Calculated properties

Calculations on Cu substituting for Co (3-fold site) in Mn2Co21B6 (space group Fm-3m) (1 in 21) with r²SCAN yield a DOS near E<sub>F</sub> (about ±0.4 eV) of 0.850 states/eV per atom, a spin polarization near E<sub>F</sub> of -53.04 %, a total magnetic moment per cell of 36.08 Bohr magnetons and a maximum spin magnetic moment on a single atom of 3.650 Bohr magnetons.

With HSE03, we obtain for orthorhombic ZrTiWSi<sub>2</sub> (space group Cmmm) a DOS near E<sub>F</sub> (about ±0.4 eV) of 0.320 states/eV per atom, a highest Γ-point phonon frequency of the simulation cell of 513.5 cm⁻¹ and an enthalpy of mixing ΔH<sub>mix</sub> from the P4/mbm end members Ti<sub>2</sub>WSi<sub>2</sub> and Zr<sub>2</sub>WSi<sub>2</sub> of 27.21 meV atom⁻¹.

With LDA, we obtain for monoclinic Ga<sub>6</sub>P<sub>2</sub>As<sub>3</sub>Sb (space group Cm) (remark: doubtful: it includes the strain energy of another functional's geometry) a formation enthalpy of -0.28 eV atom⁻¹.

Calculations on Ga<sub>Pt</sub>[0] in tetragonal PtNi<sub>2</sub>Ga (space group I-4m2) (32-atom supercell) with rev-vdW-DF2 yield a DOS near E<sub>F</sub> (about ±0.4 eV) of 0.978 states/eV per atom.

Calculations on tetragonal HfGeO<sub>4</sub>(100) (space group P4/nbm) (thickness t = 7.6 Å) with TASK yield a calculated lowest direct band-gap energy E<sub>dir</sub> of 5.419 eV.

With BLYP, we obtain for a neutral In vacancy (site 3 of 3) in Sc2RhIn8 (space group P4/mmm) (33-atom cell, from the pure elements) (remark: doubtful: it includes the strain energy of another functional's geometry) an energy of formation of -0.04 eV.

Calculations on tetragonal ordered Ga<sub>0.5</sub>Al<sub>0.5</sub>Sb(110) (space group I-42d) (thickness t = 4.3 Å) with MS0 yield an ionization potential (IP) of 5.18 eV.

Calculations on tetragonal Sc<sub>3</sub>AuAl<sub>2</sub> (space group P4/mmm) with r2SCAN+SOC yield a volume per atom of 19.3 Å^3/atom.

With LAK, we obtain for cubic Nb<sub>6</sub>CoRh (space group Pm-3) a volume per atom of 17.3 Å^3/atom.

Calculations on Al<sub>Zn</sub>[0] in orthorhombic Pt<sub>5</sub>ZnAl<sub>2</sub> (space group Cmmm) (pure-element reservoirs, 32-atom supercell) with r²SCAN yield an energy of formation of -1.12 eV.

With r²SCAN, we obtain for the (110) surface of MgYPdAg (space group F-43m) (7.2 Å film) an E<sub>vac</sub> − E<sub>F</sub> of 3.49 eV.

With PBEsol+D3, we obtain for Cu<sub>i</sub>[0] in rhombohedral In<sub>4</sub>Ga<sub>3</sub>N<sub>7</sub> (space group R3m) (pure-element reservoirs, 42-atom supercell) (remark: doubtful: it includes the strain energy of another functional's geometry) an energy of formation of 3.16 eV.

Calculations on the (010) surface of NbRu4CuAl4 (space group Amm2) (4.2 Å film) with r²SCAN yield an E<sub>vac</sub> − E<sub>F</sub> of 4.68 eV.

With PBEsol, we obtain for orthorhombic perovskite MgTiO3 (space group Pnma) an effective mass of electrons of 0.90 mₑ.

With r²SCAN, we obtain for AgAlSe2O8 (space group C2/m) a volume per atom of 12.9 Å^3/atom.

With MVS, we obtain for Ca2PtAu (space group Amm2) a DOS near E<sub>F</sub> (about ±0.2 eV) of 0.342 states/eV per atom and an average band velocity magnitude at E<sub>F</sub> of 7.091 10⁵ m/s.

With SOGGA, we obtain for the (001) surface of Rh4Co (space group C2/m) (16.8 Å film) a net magnetization of 0.46 μB per atom.

Calculations on monoclinic PbSnSSe (space group Pm) with rVV10 yield a wavenumber of the lowest-lying optical phonon at the Brillouin zone centre (negative if imaginary) of 19.86 cm⁻¹.

Calculations on monoclinic Al<sub>2</sub>O<sub>3</sub>(010) (space group P2<sub>1</sub>/c) (thickness t = 18.0 Å) with HSE06 yield a calculated band gap of 4.87 eV. In experiments on bulk Al2O3 (phase not stated), the band gap is 8.8 eV (approximate).

With r²SCAN, we obtain for tetragonal IrCoGe<sub>2</sub>(110) (space group P4/mmm) (thickness t = 4.1 Å) (remark: doubtful: it includes the strain energy of another functional's geometry) a surface energy γ of 0.72 J m-2.

Calculations on rhombohedral RuCo<sub>3</sub>Ge<sub>3</sub>Si (space group R3) with rVV10 yield a DOS near E<sub>F</sub> (about ±0.4 eV) of 0.587 states/eV per atom, a spin polarization near E<sub>F</sub> of -23.44 % and a maximum spin magnetic moment on a single atom of 0.310 Bohr magnetons.

Calculations on tetragonal MgY<sub>8</sub>S<sub>4</sub>(101) (space group I4/m) (thickness t = 7.3 Å) with PBEsol yield a surface energy γ of 1.21 J m-2.

With BEEF-vdW, we obtain for monoclinic CdHgZnS<sub>3</sub>(100) (space group P2<sub>1</sub>) (thickness t = 18.1 Å) an ionization potential (IP) of 6.09 eV.

Calculations on orthorhombic Mn<sub>3</sub>Pt<sub>2</sub>Ni<sub>5</sub>(110) (space group Pmmm) (thickness t = 6.3 Å) with HSE03 yield a DOS near E<sub>F</sub> (about ±0.2 eV) of 0.316 states/eV per atom, a spin polarization near E<sub>F</sub> of -13.82 % and a maximum spin magnetic moment on a single atom of 4.248 Bohr magnetons.